Calculated properties

Crystal  Symmetry  System  Functional  Remark  Result
trigonal Cu2Al3  P-3m1, #164  freestanding 1.14-nm-thick (10-10)-oriented thin film, 10-atomic-layer slab with two Al-terminated surfaces  PBEsol on rescaled r2SCAN geometries  not checked against measurements  formation energy per atom relative to the bulk compound at 0 K (chemical potential of excess atoms taken from aluminum metal) 0.227 eV/atom; excess energy per unit nominal surface area at 0 K with metallic aluminum as the reference for surplus atoms 1.42 J m⁻²
Gd-doped polar orthorhombic Hf0.75Zr0.25O2 (Pca2₁) with Gd on 12.5% of cation sites and charge-compensating vacancies on 3.12% of O sites  -  stress-free, one Hf21Zr7Gd4O62 SQS, monodomain, 1 = long axis, 3 = polarization direction with fluorite as the nonpolar reference  r2SCAN+rVV10  not checked against measurements  d33 -1.5 pm/V; d31 1.6 pm/V; d32 -3.0 pm/V; d15 3.5 pm/V; d24 8.8 pm/V; d33,f piezo coefficient of a clamped thin film (c-axis direction) -2.05 pm/V
O vacancy in the interface region of SiO2 on Si(001), model 3  -  5.7 Å into the amorphous SiO2 from interface 1, total charge 0, reaction: Si-Si + NH3 → Si-NH2 + H-Si  DFT-r2SCAN  one path at one site in one model; an end point may not be fully relaxed; may include a change elsewhere in the stack; more than one step, with one saddle converged; not checked against measurements  energy of the transition state with respect to the neutral site plus free NH3 0.73 eV
H-saturated Si(100)-2×1 (two H per dimer, one on each Si)  -  reaction Si-H* + GaMe3 → Si-Me* + GaHMe2 (ligand's swap with surface hydrogen), cell area 1.18 nm²  RPBE//r2SCAN+rVV10  not checked against measurements  energy change on reactant adsorption (adsorbed minus separated) 0.26 eV; ΔE_rxn (separated reactants → separated products) 0.01 eV; reaction energy at the best site found, after byproduct desorption and relative to the separated reactants -0.03 eV; ΔE (separated reactants → adsorbed products, before desorption) 0.58 eV; desorption energy E_des of the gaseous product -0.57 eV
MoN/o-ZrO2/MoN stack in short circuit ((001)-oriented Pca2_1 film, N-terminated (0001) electrodes)  -  8-cation-layer monodomain film, abrupt interfaces, NiAs-type MoN electrodes strained to match, cubic fluorite as the polarization reference  RPBE on r2SCAN+rVV10 geometries  the same calculation in HSE06 missed its lab check; the electrode is strained by up to 7.6%; an electrode reconstructed  p-type Schottky barrier with polarisation pointing towards the interface 0.93 eV
the gas-phase ion-pair formation e⁻ + AsH2(hmds) → AsH(hmds)⁺ + H⁻ + e⁻  -  hmds: bis(trimethylsilyl)amido  r2SCAN-D4//ωB97X-D3(BJ)  not checked against measurements  thermodynamic threshold (T = 0 K) 8.75 eV
HfO2 (amorphous, 6.7 surface F per nm²)  -  Si atom (bonded to 2 N and 2 C) of intact adsorbed SiMe2(NMe2)2, at a coverage of 0.84/nm²  r2SCAN on r2SCAN+rVV10 geometries  one small patch, and a learned potential made the glass; the surface is metastable, as it has a lower form  Q_Bader of Si (ground state) 2.90 e; final-state partial charge on Si from Bader analysis, including the charge of the core hole 2.24 e; Bader electrons gained by the adsorbate upon core-hole creation (overestimates the charge transfer) 0.12
Hf in place of one Si atom 5.6 Å below the Si-terminated ZrSi2(021) surface  -  axes c < a < b, Hf relaxes off the site  rev-vdW-DF2  this method missed its lab check on pure metals  substitution energy E_sub (Hf on the Si site, elemental solid reference states) 1.60 eV
uncovered (110) face of molybdenum  -  band of the up-and-down vibration of H bonded to three Mo (mixed with the in-plane vibration of H bonded to three Mo; one mode per cell) at the reacting site after the step Me* → CH2* + H* (earlier: Me is adsorbed alone), 1.1 nm² surface cell  r2SCAN+rVV10  not checked against measurements; the product may have lower forms  IR intensity per cell with the field normal to the surface 1.1 km/mol
reaction AlI3* → AlI2* + I* on Al-terminated θ-CuAl2(001) precovered with 2.2 Me-amd per nm²  -  1.83 nm² cell, Me-amd: N,N'-dimethylacetamidinate  optB88-vdW//rev-vdW-DF2  the same calculation in rev-vdW-DF2 missed its lab check on clean surfaces' barriers; the layer rearranges into a higher form than its reference, and a lower one may exist; the layer has a lower arrangement that the search missed  activation energy from the adsorbed reactant 0.45 eV
bare α-quartz SiO2(0001), closed by siloxane bridges  -  reaction ZrCl4 → ZrCl3* + Cl* (dissociative adsorption), 1.44 nm² cell  r2SCAN+rVV10  another bond may react more easily; may be largely strain  length of the newly formed Zr–O bond in the product 2.01 Å; length of the newly formed Cl–Si bond in the product 2.07 Å
amorphous Al2O3 on amorphous InGa3Zn2O8  -  O atom (bonded to 2 Al at 1.76 to 1.86 Å and 1 Ga at 1.83 Å; 3.3 Å from the defect's centre; 0.1 Å into the amorphous Al2O3 from the interface) at an O vacancy with added NH (charge 0; 0.6 Å into the amorphous Al2O3 from the interface) in a stack  PBEsol ΔSCF on HSE06 geometries  atoms' shifts narrowly missed their lab check; one small model of the interface; includes a wider rearrangement of the stack  O 1s core-level shift relative to the same atom in the defect-free structure 0.44 eV; initial-state contribution to the O 1s core-level shift relative to the same atom without the defect 0.57 eV; O 1s chemical shift due to final-state effects, relative to the same atom in the defect-free system -0.13 eV
amorphous 1:1:2 indium-gallium-zinc oxide  -  O atom (bonded to 1 In and 2 Zn at 1.89 to 2.13 Å), undefected host, quenched structure no. 8  r2SCAN with semicore states  such values missed their lab check; a learned potential made the glass  C_Q(¹⁷O) -2.78 MHz
amorphous InGaZnO4 of low density (5.24 g/cm³)  -  Zn atom (bonded to 4 O; 2.96 Å from the defect) at an O vacancy holding one H (charge -1; as H on metal; the missing O was bonded to 1 In, 1 Ga and 1 Zn; nearest metals Ga at 1.5 Å, Zn at 1.7 Å, In at 2.3 Å, Zn at 3.0 Å and Zn at 3.3 Å)  LAK on r2SCAN geometries  such values missed their lab check; a learned potential made the glass; it may ionize in a larger cell; metals trap two of the electrons, and in HSE06 such forms are almost never as stable as charge +1  QCC C_Q for Zn-67 -16.0 MHz
anatase TiO2 (I41/amd) with Hf on 1.56% of the Ti sites (4.6×10²⁰ cm⁻³)  -  periodic array of neutral dopants, at the undoped r2SCAN lattice, no spin-orbit coupling  LAK on r2SCAN geometries  not checked against measurements  free-carrier-to-dopant ratio n_free/N_dop (carriers in host bands) 0.00
HfF4(100)  -  reaction Hf* + 4 F* + 2 Htfac(g) → Hf vacancy + HfF2(tfac)2(g) + 2 HF(g) (tfac = trifluoroacetylacetonate) at a top Hf atom (originally bonded to 6 F), 1.52 nm² supercell  ωB97M-V//r2SCAN+rVV10  r2SCAN+rVV10 missed its lab check on which materials etch  overall reaction energy per atom removed 2.97 eV
otherwise adsorbate-free GaSb(110) surface  -  reaction Cl* + H* → HCl(g) (recombinative desorption) at two top atoms that face each other across a trough (Ga-Cl and Sb-H), 1.58 nm² supercell  rev-vdW-DF2//r2SCAN+rVV10  not checked against measurements  overall reaction energy, products separated 0.78 eV; ΔE_rxn (adsorbed products, before desorption) 0.38 eV; E_des of the gaseous product 0.40 eV
bare, unpassivated (110) GaAs  -  Cl atom (bonded to As of the surface) of reacted Cl2 (split into Cl (on As) and Cl (on Ga)), at a coverage of 0.74/nm²  PBEsol ΔSCF on r2SCAN+rVV10 geometries  not checked against measurements; other products may be lower  Cl 2p3/2 core-level shift with respect to Cl bound to another Cl in gaseous Cl2 -4.30 eV
polar o-phase (Pca21) Hf0.5Zr0.5O2 (011) film with 4 layers of metal ions and vacuum on both sides  -  polar axis along c, alternating Hf and Zr planes, 3 H2O adsorbed on each surface and 1 H⁺ transferred from the positive to the negative surface per 37 Å² cell  r2SCAN+rVV10  not checked against measurements; some molecules are loosely bound and turn easily; sensitive to the arrangement of H; the k-mesh can miss a band edge  Eea relative to the bulk conduction-band edge (negatively polarised face) 2.04 eV
Ge(100)-(2×1) surface made up of H–Ge–Ge–SH dimers with all SH groups on one side of the row  -  band of the Mo-O stretch of O bonded to Mo (the lower in wavenumber of 2 such; one mode per cell) at the reacting site after the step S-H* + MoO2Cl2 → S-MoO2Cl* + HCl, 1.3 nm² surface cell  r2SCAN+rVV10  the product may have lower forms  mean bond distance of the stretching bonds 1.708 Å; interatomic force constant along the bond axis, from the Cartesian Hessian 43.1 eV/Å²
wurtzite AlN co-doped with Mg (16.7% of cation sites) and Si (16.7% of cation sites)  -  (0001)-oriented film at +1% biaxial strain, single Al32Mg8Si8N48 special quasirandom structure, lowest unconstrained polarization-switching path found for 48 formula units  r2SCAN+rVV10  -  saddle-point volume per cation site 21.45 Å^3; saddle-point c/a ratio 1.589; calculated band-gap energy (at the transition state) 3.3 eV
β-Si3N4(0001) carrying 6.0 F nm⁻² and 6.0 NH nm⁻²  -  surface F atom (bonded to Al of the adsorbate; accepting an H bond from N; 1.5 Å above the adsorbate-free surface's top heavy atom) beside reacted AlEt3 (split into C4H10AlF (with F from the slab, on F) and C2H5 (on Si)), at a coverage of 0.67/nm²  PBEsol ΔSCF on r2SCAN+rVV10 geometries  its lab check passed, but had no case like this; other products may be lower  F 1s core-level binding energy (CLBE, from the surface's pre-adsorption vacuum level, aligned to one measured peak) 690.04 eV
the gas-phase dissociative ionization e⁻ + ZrCl3(NMe2) → ZrCl3 + NMe2⁺ (rearranged) + 2 e⁻  -  -  PBE0-D3(BJ)//ωB97X-D3(BJ)  not checked against measurements  thermodynamic threshold (T = 0 K) 9.65 eV
Ru(0001) slab with an ordered (2×2) overlayer of O adatoms in threefold hcp positions (¼ monolayer)  -  Cl atom (bonded to Si, and to Ru of the surface) of intact adsorbed SiMeCl3, at a coverage of 0.99/nm²  r2SCAN ΔSCF on r2SCAN+rVV10 geometries  not checked against measurements; at best metastable, as a reacted form is lower  core-level Cl 2p3/2 binding-energy shift (relative to Cl bonded to Si in gaseous SiMeCl3, after adding the adsorbate-free surface's work function) -1.03 eV; initial-state part of the Cl 2p3/2 shift (relative to Cl bonded to Si in gaseous SiMeCl3, after adding the adsorbate-free surface's work function) 1.36 eV; final-state (screening) part of the Cl 2p3/2 shift (relative to Cl bonded to Si in gaseous SiMeCl3, after adding the adsorbate-free surface's work function) -2.39 eV